Formula; Space group; Case; Theory; Remark; Result
Ge2SiN4; #160; V(Si)^{0} center (6-fold site), 28 atoms/cell; DFT-PBE; -; "mean outward shift of the defect site's first shell of neighbours 0.139 Å; largest shift of a host atom 0.153 Å"
yttrium scandium nitride Y2Sc3N5; #166; V(Sc)^{0} center (site 2 of 2), 30 atoms/cell; DFT-PBEsol; -; "mean outward shift of the defect site's first shell of neighbours 0.175 Å; largest shift of a host atom 0.178 Å"
4H-Ag; P63/mmc; neutral Ag vacancy (site 1 of 2), 36-atom cell; DFT-PBEsol; -; "mean outward shift of the defect site's first shell of neighbours -0.026 Å; largest shift of a host atom 0.034 Å"
barium titanium oxide Ba2TiO4; #139; V(Ti)^{0} center, 35 atoms/cell; DFT-PBE; -; "mean outward shift of the defect site's first shell of neighbours 0.266 Å; largest shift of a host atom 0.456 Å"
Zn2SiO4 phase II; -; V(Zn)^{0} center, 28 atoms/cell; DFT-PBE; -; "mean outward shift of the defect site's first shell of neighbours 0.111 Å; largest shift of a host atom 0.121 Å"
GaAlAs2; P1; neutral Ga vacancy (site 1 of 2), 32-atom cell; DFT (r2SCAN); -; "mean outward shift of the defect site's first shell of neighbours -0.101 Å; largest shift of a host atom 0.192 Å"
tungsten molybdenum sulfide WMoS4; #187; V(Mo)^{0} center, 24 atoms/cell; PBE+D3(BJ); -; "mean outward shift of the defect site's first shell of neighbours -0.016 Å; largest shift of a host atom 0.028 Å"
cadmium scandium oxide CdSc2O4; #227; V(Sc)^{0} center, 28 atoms/cell; DFT (r2SCAN); -; "mean outward shift of the defect site's first shell of neighbours 0.247 Å; largest shift of a host atom 0.283 Å"
TiVCN; #123; v(N)^{0} center, 32 atoms/cell; DFT (r2SCAN); -; "mean outward shift of the defect site's first shell of neighbours 0.094 Å; largest shift of a host atom 0.120 Å"
intermetallic Mg3Cu5; #21; V(Mg)^{0} center (next to 10 Cu and 2 Mg), 32 atoms/cell; DFT-PBEsol; -; "mean outward shift of the defect site's first shell of neighbours -0.102 Å; largest shift of a host atom 0.762 Å"
NbWS3Se; #156; V(S)^{0} center (site 3 of 3), 24-atom supercell at +2% (0001) epitaxial strain; PBE+D3(BJ); -; "mean outward shift of the defect site's first shell of neighbours -0.020 Å; largest shift of a host atom 0.051 Å"
indium gallium nitride InGa3N4; #156; V(In)^{0} center, 32 atoms/cell; DFT-PBEsol; -; "mean outward shift of the defect site's first shell of neighbours 0.056 Å; largest shift of a host atom 0.181 Å"
In3Al3As2Sb4; #156; As(Sb)^{0} center (site 2 of 4), 48 atoms/cell; DFT (r2SCAN); -; "mean outward shift of the defect site's first shell of neighbours -0.124 Å; largest shift of a host atom 0.144 Å"
Zn3SSe2; #156; V(Se)^{0} center (site 2 of 2), 24 atoms/cell; DFT-PBE; -; "mean outward shift of the defect site's first shell of neighbours -0.118 Å; largest shift of a host atom 1.037 Å"
NiAs-type SnCu; P63/mmc; neutral Sn vacancy, 32-atom cell; DFT (r2SCAN); -; "mean outward shift of the defect site's first shell of neighbours 0.057 Å; largest shift of a host atom 0.095 Å"
BiSb3Te6; #8; Bi(Te)^{0} center (next to 2 Sb), 30 atoms/cell; PBE+D3(BJ); -; "mean outward shift of the defect site's first shell of neighbours -0.022 Å; largest shift of a host atom 0.253 Å"
LaSbTe; P4/nmm; neutral La vacancy, 24-atom cell; DFT-PBEsol; -; "mean outward shift of the defect site's first shell of neighbours -0.019 Å; largest shift of a host atom 0.082 Å"
TiW; Pm-3m; neutral W vacancy, 32-atom cell; DFT (r2SCAN); -; "mean outward shift of the defect site's first shell of neighbours -0.047 Å; largest shift of a host atom 0.139 Å"
lithium silicide Li2Si; #166; V(Si)^{0} center, 24 atoms/cell; DFT (r2SCAN); doubtful: the result may have an error that comes from the set-up or the analysis; mean outward shift of the defect site's first shell of neighbours -0.336 Å
MgCd4Se3Te2; #8; V(Te)^{0} center (next to 4 Cd), 30 atoms/cell; DFT (r2SCAN); -; "mean outward shift of the defect site's first shell of neighbours -0.422 Å; largest shift of a host atom 0.804 Å"
MgZn3O4; Pm; neutral O vacancy (site 1 of 4), 32-atom cell; DFT-PBEsol; -; "mean outward shift of the defect site's first shell of neighbours -0.142 Å; largest shift of a host atom 0.254 Å"
Na3Ag3O2I2; #115; V(Ag)^{0} center (10-fold site), 30 atoms/cell; DFT-PBEsol; -; "mean outward shift of the defect site's first shell of neighbours 0.122 Å; largest shift of a host atom 0.135 Å"
B4AlSb5; #8; V(B)^{0} center (site 2 of 2), 30 atoms/cell; DFT-PBE; -; "mean outward shift of the defect site's first shell of neighbours -0.099 Å; largest shift of a host atom 0.236 Å"
lanthanum ruthenium silicide LaRu2Si2; #139; V(La)^{0} center, 25 atoms/cell; DFT-PBEsol; -; "mean outward shift of the defect site's first shell of neighbours -0.004 Å; largest shift of a host atom 0.016 Å"